{"compound": "Al2CaGe2", "space_group": "P-3m1", "method": "PBEsol", "electronic density of states near the Fermi level (within about 0.2 eV) [states/eV per atom]": 0.122}
{"compound": "HLi4P", "space_group": "I41/a", "method": "LDA", "hole eff. mass (directional harmonic avg.) [m_e]": 1.343}
{"compound": "AlInN2", "space_group": "R-3m", "system": "+2.25% [0001] uniaxial strain", "method": "PBE", "average volume per atom [A^3/atom]": 11}
{"compound": "CoCuTi2", "space_group": "P4/mmm", "system": "applied [100]–[001] shear of +6.75%", "method": "BLYP", "remark": "doubtful", "total magnetic moment per atom [Bohr magnetons per atom]": 0.0}
{"compound": "AgAlCuPt", "space_group": "Pmmm", "system": "under 9 GPa pressure", "method": "CHGNet 0.3.0 (machine-learned potential)", "average volume per atom [A^3/atom]": 14}
{"compound": "LaO7ScSi2", "space_group": "C2", "method": "PBE", "ΔE_f [eV/atom]": -3.2}
{"compound": "Zn3InGaO6", "space_group": "R3m", "system": "+1.2% biaxial strain in the (0001) plane", "method": "PBEsol", "ε_⊥ (normal to the (0001) plane) [%]": -1.088}
{"compound": "HgZnSiSe2S2", "space_group": "P-4", "system": "-3% biaxial strain in the (110) plane", "method": "MACE-MPA-0 (machine-learned potential)", "average volume per atom [A^3/atom]": 24}
{"compound": "CaCdZnO3", "space_group": "P3m1", "system": "-4.5% biaxial strain in the (0001) plane, other dimensions held", "method": "PBEsol", "elastic strain energy [meV/atom]": 46.33, "mean in-plane normal stress in the tension-positive convention [GPa]": -11.48}
{"compound": "In3PSb2", "space_group": "I4/mmm", "system": "ε = +1.6% along [100], all other strain components zero", "method": "r2SCAN", "electronic density of states near the Fermi level (within about 0.2 eV) [states/eV per atom]": 0.566, "elastic strain energy [meV/atom]": 1.926, "stress along the uniaxial loading direction (positive for tension) [GPa]": 1.407}
{"compound": "Al3AsP2", "space_group": "P3m1", "system": "fixed Ga3P2As cell", "method": "r2SCAN", "average nearest-neighbor distance [Å]": 2.376, "average distance from the Al site to its 4 nearest neighbors [Å]": 2.392}
{"compound": "Ge3Ta5", "space_group": "I4/mcm", "method": "PBE", "a-axis length [Å]": 6.665, "cell parameter along the c axis [Å]": 12.10, "ρ_calc [g/cm3]": 13.87, "average nearest-neighbor distance [Å]": 2.649, "shortest Ge–neighbor distance in the first coordination shell [Å]": 2.575, "first-shell Ge bond distance (max.) [Å]": 3.025, "expt.": "a = 6.599, c = 12.01 Å (α)"}
{"compound": "GeO8Si2W", "space_group": "Pm", "method": "PBE", "a-axis length [Å]": 4.472, "cell parameter along the b axis [Å]": 2.749, "cell parameter along the c axis [Å]": 9.045, "ρ_calc [g/cm3]": 6.581, "average nearest-neighbor distance [Å]": 1.833, "β (conventional cell) [deg]": 91.40}
{"compound": "Sn2Ge2STe3", "space_group": "Cm", "system": "+2% biaxial strain in the (010) plane", "method": "PBE", "first-shell Sn bond distance (max.) [Å]": 3.432, "ε_⊥ (normal to the (010) plane) [%]": -0.961}
{"compound": "CdO", "space_group": "Fm-3m", "method": "PBEsol", "bulk modulus K [GPa]": 146, "expt.": "bulk modulus = 140 GPa"}
{"compound": "AlGa3O6", "space_group": "R3", "system": "+2% equibiaxial strain in (0001)", "method": "PBE", "hole eff. mass (directional harmonic avg.) [m_e]": 1.716, "elastic strain energy [meV/atom]": 10.78, "mean in-plane normal stress in the tension-positive convention [GPa]": 8.652}
{"compound": "Ti2CdC2", "space_group": "P4mm", "system": "at 10 GPa", "method": "PBE", "electronic density of states near the Fermi level (within about 0.2 eV) [states/eV per atom]": 0.338}
{"compound": "Bi2Mg2Sr", "space_group": "P-3m1", "method": "SCAN", "hole eff. mass (directional harmonic avg.) [m_e]": 0.112}
{"compound": "α-Ga2O3", "system": "+2% [0001] uniaxial strain", "method": "LDA", "hole eff. mass (directional harmonic avg.) [m_e]": 1.273}
{"compound": "Al4N3P", "space_group": "P3m1", "method": "r2SCAN", "calculated energy band gap [eV]": 0.0}
{"compound": "GeSiTi", "space_group": "Fdd2", "method": "r2SCAN", "ΔE_f [eV/atom]": -0.4}
{"compound": "AlGa5N6", "space_group": "Cm", "method": "PBE", "ΔE_f [eV/atom]": -0.7}
{"compound": "ClHNa2", "space_group": "R-3m", "system": "-0.5% equibiaxial strain in (10-10)", "method": "PET-OMat-S+D3(BJ) (machine-learned potential)", "elastic strain energy [meV/atom]": 0.141, "mean in-plane normal stress in the tension-positive convention [GPa]": -0.259}
{"compound": "HInO2", "space_group": "Pmn21", "system": "-3.6% equibiaxial strain in (001)", "method": "PBEsol", "remark": "doubtful", "hole eff. mass (directional harmonic avg.) [m_e]": 1.471}